| Formula | Symmetry | Case | Theory | Result | experimental value |
|---|---|---|---|---|---|
| MgThN<sub>2</sub> | No. 166 | - | r²SCAN | shear modulus 45 GPa; Young's modulus 120 GPa | - |
| LuSF | Pnma | - | r²SCAN | shear modulus 58 GPa | - |
| Ba<sub>4</sub>Ti<sub>3</sub>GeO<sub>12</sub> | No. 160 | - | r²SCAN | shear modulus 70 GPa; Young's modulus 178 GPa | - |
| Pb3SnPo4 | Pm-3m | - | r²SCAN | shear modulus 25 GPa; Young's modulus 61 GPa | - |
| ordered Sn<sub>0.5</sub>Ge<sub>0.5</sub>F<sub>3</sub> | No. 143 | - | r²SCAN | shear modulus 11.9 GPa; Young's modulus 31.8 GPa | - |
| corundum-type diindium trioxide | No. 167 | - | r²SCAN | shear modulus 68 GPa; Young's modulus 182 GPa | In2O3 (phase not stated): Young's modulus 160.03 GPa (film, 298 K, crystallised by plasma bombardment at -800 V bias, on glass, 30 nm indentation depth, nanoindentation) |
| K<sub>3</sub>BaBiTe | No. 187 | - | r2SCAN+rVV10 | shear modulus 10.6 GPa; Young's modulus 27.2 GPa | - |
| alpha-Pb3V2O8 | C2 | - | r2SCAN+rVV10 | shear modulus 26.1 GPa; Young's modulus 66.7 GPa | - |
| CeNbO4 | C2/c | - | r²SCAN | shear modulus 47 GPa; Young's modulus 125 GPa | - |
| PdZrSe<sub>2</sub>S<sub>2</sub> | No. 166 | nonmagnetic calculation | r2SCAN+rVV10 | shear modulus 18.1 GPa; Young's modulus 46.4 GPa | - |
| Pd<sub>2</sub>CuZn | No. 123 | - | r²SCAN | shear modulus 60 GPa; Young's modulus 160 GPa | - |
| silver tantalate | No. 167 | - | r²SCAN | shear modulus 74 GPa; Young's modulus 196 GPa | - |
| D022 NbGa<sub>3</sub> | - | - | r²SCAN | shear modulus 98 GPa; Young's modulus 238 GPa | - |
| Pr2CoGaO6 | R-3 | - | r2SCAN+U | shear modulus 92 GPa; Young's modulus 240 GPa | - |
| RbInSBr2 | Cmce | - | r2SCAN+rVV10 | shear modulus 6.6 GPa; Young's modulus 17.5 GPa | - |
| Zr2Cu | I4/mmm | - | r²SCAN | shear modulus 48 GPa; Young's modulus 127 GPa | - |